{"formula": "gas-phase exchange reaction between SiH[N(CH3)2]3 and Si2H6 to form SiH2[N(CH3)2]2 + CH3N(CH3)SiH2SiH3", "xc": "ωB97M-V//ωB97X-D3(BJ)", "remark": "not checked against measurements", "enthalpy change of the reaction at 298 K [kJ mol⁻¹]": 33.1, "ΔG of reaction at 100 °C and 1 bar [kJ mol⁻¹]": 19.8, "ΔG of reaction at 200 °C and 1 bar [kJ mol⁻¹]": 16.6, "ΔG of reaction at 300 °C and 1 bar [kJ mol⁻¹]": 13.4, "ΔG of reaction at 400 °C and 1 bar [kJ mol⁻¹]": 10.3}
{"formula": "hydroxylated monoclinic HfO2(-111), with 2.3 terminal OH and 2.3 bridging OH per nm²", "case": "band of the bend of OH bonded to two Hf (the lower in wavenumber of 2 such; 2 modes per cell) at the reacting site before the step O-H* + Si2Cl6 → O-Si(SiCl3)Cl2* + HCl (SiCl3 = trichlorosilyl), 1.3 nm² cell", "xc": "rev-vdW-DF2", "remark": "not checked against measurements", "integrated IR absorption intensity per cell, polarised along the surface normal [km/mol]": 49}
{"formula": "the gas-phase protolysis SiH(N(CH3)2)3 + CH3SH → Si(N(CH3)2)3(SCH3) + H2", "xc": "PBE0-D3(BJ)//ωB97X-D3(BJ)", "enthalpy change of the reaction at 298 K [kJ mol⁻¹]": -58.5}
{"formula": "MgO in the rock-salt structure with Zn occupying 8 of the 16 Mg sites in the cell", "case": "one SQS realization, zero-stress geometry, s.g. P1", "xc": "PBEsol", "remark": "not checked against measurements", "lowest Γ-point optical phonon frequency (32-atom cell, no LO-TO splitting) [1/cm]": 134, "Gamma-point frequency of the top optical branch (32-atom cell, nonanalytic term omitted) [1/cm]": 541}
{"formula": "S diffusion along the coincidence interface of Cu(111) with N-terminated wurtzite AlN(000-1)", "case": "commensurate 13:9 interface supercell, rotated 13.9°, AlN strained -2.2%/-2.2%", "xc": "PBEsol", "remark": "the same calculation in r2SCAN missed its lab check; an idealized interface; the cell's two interfaces act on each other across the thin layer", "diffusion activation energy along [-101], including any defect formation [eV]": 0.54, "diffusion activation energy along [1-21], including any defect formation [eV]": 0.54, "activation energy in the easiest direction minus the bulk value [eV]": -1.08, "difference between grain-boundary and bulk activation energies plus segregation energy (lowest-barrier direction) [eV]": -1.76}
{"formula": "bare Ag(111) surface", "case": "ordered monolayer of the thiol C11H22S (R-SH → RS* + ½ H2, R = undec-10-enyl), molecules packed at 3.97 per nm², 2 to a cell", "xc": "rev-vdW-DF2", "remark": "this kind of calculation missed its lab check; without the metal adatoms that real thiolates bind; such changes were mostly too negative", "work function change upon coating [eV]": -0.46}
{"formula": "the gas-phase protolysis TiBr4 + CH3C(O)OH → Ti(CH3C(O)O)Br3 + HBr", "xc": "ωB97M-V//ωB97X-D3(BJ)", "remark": "this method missed its lab check on transition metals' reaction enthalpies", "enthalpy change of the reaction at 298 K [kJ mol⁻¹]": 3.6, "ΔG of reaction at 100 °C and 1 bar [kJ mol⁻¹]": 7.1, "ΔG of reaction at 200 °C and 1 bar [kJ mol⁻¹]": 8.1, "ΔG of reaction at 300 °C and 1 bar [kJ mol⁻¹]": 9.0, "ΔG of reaction at 400 °C and 1 bar [kJ mol⁻¹]": 9.9}
{"formula": "B substituting for Si at the Σ3 (112)[1-10] symmetric tilt grain boundary in diamond-cubic Si", "case": "substitutional on Si, 0.9 Å off the boundary plane, supercell charge -1, area per solute 1.45 nm²", "xc": "r2SCAN", "remark": "not checked against measurements; no finite-size charge correction; its zero is rough, as the thin grains aren't like the bulk", "E_seg relative to a substitutional site in bulk Si (negative if bound) [eV]": -0.05}
{"formula": "RhCl2* dissociation to RhCl* and Cl* on the Al/Rh-terminated RhAl(110) surface at a preadsorbed I coverage of 4.9 nm⁻²", "case": "surface cell area 1.01 nm²", "xc": "optB88-vdW//rev-vdW-DF2", "remark": "the same calculation in rev-vdW-DF2 missed its lab check on clean surfaces' barriers; the saddle has no imaginary mode on a rigid slab", "energy barrier for the surface reaction from the adsorbed initial state [eV]": 0.27, "activation barrier for the back reaction starting from separately adsorbed products [eV]": 0.75, "TS energy shift, covered minus clean surface, gas-referenced [eV]": 0.84}
{"formula": "amorphous 2:1:2 indium-gallium-zinc oxide", "case": "O atom (neighbours Ga at 1.97 Å (which has 5 O), In at 2.13 Å (7 O), In at 2.17 Å (5 O), Zn at 2.40 Å (5 O)), undefected host, quenched structure no. 5, broadening width 1 eV, energies corrected to reproduce the experimental peak in ZnO", "xc": "r²SCAN with a full core hole", "remark": "not checked against measurements; a learned potential made the glass", "O K-edge absorption cross section at the 1st of 2 peaks [Mb]": 1.04, "O K-edge XAS peak cross-section (peak 2 of 2) [Mb]": 1.11}
{"formula": "non-crystalline SiO2 with 4.1 F atoms per square nanometre", "case": "etch step (*O)3SiF + Cl(g) → (*O)2SiClF + *O• (Cl• breaking the Si-O back bond, from the Si side), 1.45 nm² cell, Si site starting with one 1.56 Å bond to F and 1.61, 1.62 and 1.63 Å bonds to O", "xc": "HSE06-D3(BJ)//r²SCAN+rVV10 with a CCSD(T) cluster correction", "remark": "not checked against measurements; one patch of a glass that a learned potential made; one site of one small amorphous model; the surface is metastable, as it has a lower form; without the halogen atom's spin-orbit coupling", "adsorption energy of the reactant in the initial state, negative when bound [eV]": -0.19}
{"formula": "elementary step CH2CHCH* + * → CHCHCH* + H* on Rh(100)", "xc": "rev-vdW-DF2", "remark": "this method missed its lab check", "energy barrier for the surface reaction from the adsorbed initial state [eV]": 0.26}
{"formula": "HCl-mediated Ge–O bond scission in the SiGe model cluster GeH(SiH3)2-OH in water", "case": "explicit solvation by 3 extra waters, 1 molar etchant in preassociated form, associative channel", "xc": "PBE0-D3(BJ)/SMD//B3LYP-D4", "remark": "this method missed its lab check", "Gibbs energy change ΔG for forming the prereaction complex from the separated reactants at 25 °C [kJ mol⁻¹]": 7.0, "free energy of TS1 with respect to the isolated reactants at 25 °C (Ge–Cl formation with 2 H transfers) [kJ mol⁻¹]": 18.1, "G(adduct intermediate) − G(separated reactants) at 25 °C [kJ mol⁻¹]": -9.0, "relative Gibbs energy of the post-reaction complex (25 °C, separated reactants as zero) [kJ mol⁻¹]": -10.5}
{"formula": "polar orthorhombic (Pca21) ZrO2 with Al on 6.25% of the cation sites and Cl on 3.12% of the anion sites", "case": "stress-free, one quasi-random Zr30Al2O62Cl2 cell", "xc": "LDA", "remark": "not checked against measurements", "a-axis length [Å]": 5.255, "cell parameter b [Å]": 5.021, "cell parameter c [Å]": 5.045}
{"formula": "La-doped monoclinic HfO2 (P21/c) with La on 6.25% of cation sites and charge-compensating vacancies on 1.56% of O sites", "case": "coherent with the (001) plane of the polar phase at -1% biaxial strain, in its own most stable orientation, one SQS supercell (Hf30La2O63)", "xc": "HSE06 on r²SCAN+rVV10 geometries", "remark": "not checked against measurements", "total energy relative to the ferroelectric orthorhombic (Pca2_1) film [meV per formula unit]": -27.4}
{"formula": "shorted capacitor of polar (Pca21) Hf0.5Zr0.5O2 (001) on Ti-ended TiN(111) and under Pd(111)", "case": "8 cation planes thick, ordered alloy, rock-salt TiN and fcc Pd strained to fit the film, abrupt single-domain model, polarization counted from cubic fluorite, polarized toward the top interface", "xc": "TASK on r²SCAN+rVV10 geometries", "remark": "the same calculation in HSE06 missed its lab check; the top electrode is strained by up to 5.4%", "φ_Bn at the interface where P points from the electrode into the film [eV]": 1.52, "n-type SBH (polarization into the interface) [eV]": 3.89, "hole barrier Φ_h at the interface with negative bound polarization charge [eV]": 3.90, "hole barrier height for polarization directed toward the interface [eV]": 1.53}
{"formula": "aqueous cleavage of the Si-O bond of Si(NH2)3-OSiH3 (a cluster model of silicon oxynitride) by HO2⁻ (keeping its O-O bond)", "case": "3 extra explicit H2O, [etchant] = 1 M, associative pathway", "xc": "r²SCAN-D4/SMD//B3LYP-D4", "remark": "this method missed its lab check; probably overstates the barrier, as another protonated group would leave first", "maximum Gibbs energy rise from the reactants or any minimum to a later transition state at 25 °C [kJ mol⁻¹]": 67.1, "log10 of the reaction rate per bond in 1/s from the Eyring equation at 25 °C with 1 M etchant": 1.0}
{"formula": "interstitial H near the interface of amorphous Y2O3 on amorphous SiO2", "case": "3.8 Å into the amorphous Y2O3 from interface 1, bonded to 1 O at charge +2, bonded to 3 Y at charge -1", "xc": "HISS", "remark": "one site in one model; includes a wider rearrangement of the stack; a charge may be bound only by the small cell; its depth differs with its charge; the same calculation in HSE06 missed its lab check", "(+2/+1) charge transition level above the a-Y2O3 VBM [eV]": 1.00}
{"formula": "amorphous Ga-Zn mixed oxide with a molar Ga-to-Zn ratio of 5:1", "case": "Ga atom (bonded to 4 O; 2.21 Å from the defect) at an O vacancy with one H 2.0 Å away (charge -1; as H on metal; the missing O was bonded to 3 Ga; the metals nearest to the vacant site are Ga at 1.2 Å, Ga at 1.5 Å, Ga at 2.9 Å, Ga at 3.3 Å and Ga at 3.5 Å)", "xc": "LAK on r²SCAN geometries", "remark": "such values missed their lab check; a learned potential made the glass; metals trap two of the electrons; includes a lasting rearrangement of the glass", "gallium-71 quadrupolar coupling C_Q [MHz]": -16.0}
{"formula": "carbon", "sg": "No. 227", "case": "pair made of a C vacancy and an interstitial H atom, charge -2, Cs symmetry, local vibrational mode: the 2nd highest of 2, a bend or wag of H across its bond to C", "xc": "r2SCAN", "remark": "may depend on the cell's size and k-points", "change in harmonic vibrational frequency when carbon-13 replaces one carbon-12 atom 1.10 Å from the defect's hydrogen [1/cm]": -4.9}
{"formula": "aluminum nitride", "case": "pair made of a Li-on-Al substitution and a Ti-on-Al substitution, q = 0, S = 1/2, approximate Cs symmetry", "xc": "HSE06", "total spin population on the Al atoms [electrons]": 0.00, "total spin population on the Li atoms [electrons]": 0.02, "total spin population on the N atoms [electrons]": 0.97, "total spin population on the Ti atoms [electrons]": 0.00}
{"formula": "reaction Pt(CH3)2(CO)2(g) + 5/3 O3(g) → Pt(s) + 2/3 CO2(g) + 2 CO(g) + 5/3 O2(g) + 4/3 CH4(g) + 1/3 H2O(g)", "xc": "r²SCAN+rVV10//rev-vdW-DF2", "remark": "this method missed its lab check, putting depositions too far uphill", "electronic contribution to the reaction energy [eV]": -6.46, "reaction free energy ΔG(T = 200 °C, p_i = 1 bar for each gas) [eV]": -8.56, "reaction free energy ΔG(T = 300 °C, p_i = 1 bar for each gas) [eV]": -8.98, "reaction free energy ΔG(T = 400 °C, p_i = 1 bar for each gas) [eV]": -9.39}
{"formula": "bare InP(110)", "xc": "r²SCAN+rVV10", "remark": "a thin slab's edges, which may be those of its other face", "valence band maximum relative to the vacuum level [eV]": -5.41, "conduction band minimum relative to the vacuum level [eV]": -4.07}
{"formula": "adsorbate-free Ge(001)-(2×1)", "case": "reaction In (adatom) + Ge (top layer) → In (top layer) + Ge (adatom) (an adatom's exchange into the top layer), 2.56 nm² surface cell", "xc": "transition-state theory on r²SCAN+rVV10", "remark": "not checked against measurements; may be too high, as neighbouring dimers tilt alike at a saddle", "base-10 logarithm of the barrier-crossing rate constant in s⁻¹ at 300 °C": 1.9, "base-10 logarithm of the barrier-crossing rate constant in s⁻¹ at 400 °C": 3.5, "base-10 logarithm of the barrier-crossing rate constant in s⁻¹ at 500 °C": 4.7}